First-principles data

Compound; Symmetry; Functional; Remark; Result
SmNiB4; I4/mmm; r2SCAN meta-GGA; -; heat of formation -0.6 eV per atom
PuSiPO; Pmc21; r2SCAN meta-GGA; -; heat of formation -1.3 eV per atom
ZrLi2Se2S; Immm, no. 71; r2SCAN meta-GGA; -; "average Bader volume of Li 3.7 Å3; average Bader volume of Zr 13.1 Å3; average Bader volume of Se 34.0 Å3; average Bader volume of S 29.8 Å3"
Au2AgMg; I4/mmm, no. 139; r2SCAN meta-GGA; metallic, and in good metals electrons carry most of the heat; "κ_el at 300 K from the Wiedemann–Franz relation 170 W/m·K; bulk/shear modulus ratio 3.82; speed of sound (longitudinal) 3.46 km/s; v_t 1.52 km/s; mean sound velocity v_m 1.72 km/s; T_D 198 K; amorphous limit of the lattice thermal conductivity 0.54 W/m·K"